Computed values

crystal; system; functional; remark; result
Si(100)-(2×1), with one Cl on each dimer atom; "etch step (*Si)GeCl3 + Cl(g) → *Si• + GeCl4(g) (Cl• breaking the last Ge-Si back bond, from the Ge side; once the site has reacted with 2 Cl2; Ge in place of the reacting Si atom), 1.18 nm² cell"; transition-state theory on HSE06-D3(BJ)//r²SCAN+rVV10 with a CCSD(T) cluster correction; "this method missed its lab check on barriers; a lower path may exist; includes the strain of a crowded layer; semilocal DFT tends to lower or remove radicals' barriers; without the halogen atom's spin-orbit coupling"; "common logarithm of the reaction frequency per free site in s⁻¹ at 25 °C, gas supplied at 1 Torr -3.4; common logarithm of the reaction frequency per free site in s⁻¹ at 250 °C, gas supplied at 1 Torr -0.1; common logarithm of the reaction frequency per free site in s⁻¹ at 600 °C, gas supplied at 1 Torr 1.7"
low-cristobalite SiO₂(101) surface with 4.9 F per 100 Å²; "etch step (*O)2SiF2 + CH3F(g) → (*O)SiF3 + *OCH3 (CH3F breaking the Si-O back bond; once the site has reacted with 1 HF), 1.63 nm² surface cell"; transition-state theory on rev-vdW-DF2//r²SCAN+rVV10; r2SCAN+rVV10 missed its lab check on barriers; "decadic logarithm of the barrier-crossing frequency per vacant site in s⁻¹ from the gas at 1 Torr and 25 °C -36.0; decadic logarithm of the barrier-crossing frequency per vacant site in s⁻¹ from the gas at 1 Torr and 250 °C -19.8; decadic logarithm of the barrier-crossing frequency per vacant site in s⁻¹ from the gas at 1 Torr and 600 °C -10.9; log10(k/s⁻¹) for barrier crossing from the adsorbed state at 25 °C -29.7; log10(k/s⁻¹) for barrier crossing from the adsorbed state at 250 °C -12.3"
H/Ge(100)-(2×1) with H-Ge-Ge-H dimers; etch step (*Ge)2(*GeH)GeF + HCl(g) → (*Ge)2GeClF + *GeH2 (HCl breaking the Ge-Ge dimer bond), 1.28 nm² surface cell; transition-state theory on RPBE//r²SCAN+rVV10; r2SCAN+rVV10 missed its lab check on barriers; "decadic logarithm of the barrier-crossing frequency per vacant site in s⁻¹ from the gas at 1 Torr and 25 °C -19.0; decadic logarithm of the barrier-crossing frequency per vacant site in s⁻¹ from the gas at 1 Torr and 250 °C -9.3; decadic logarithm of the barrier-crossing frequency per vacant site in s⁻¹ from the gas at 1 Torr and 600 °C -4.1"
(2×1)-reconstructed Si₀.₅Ge₀.₅(100) surface with each dimer atom capped by a single hydrogen atom; reaction Si-H* + TiCl4 → Si-TiCl3* + HCl (ligand exchange on a hydrogen-ended surface), 1.22 nm² surface cell; transition-state theory on RPBE//r²SCAN+rVV10; "not checked against measurements; one random arrangement of the alloy"; "log10 of the number of barrier crossings per second per free site from the gas at 1 Torr, 100 °C -27.4; log10 of the number of barrier crossings per second per free site from the gas at 1 Torr, 200 °C -21.2; log10 of the number of barrier crossings per second per free site from the gas at 1 Torr, 300 °C -17.1; log10 of the number of barrier crossings per second per free site from the gas at 1 Torr, 400 °C -14.2"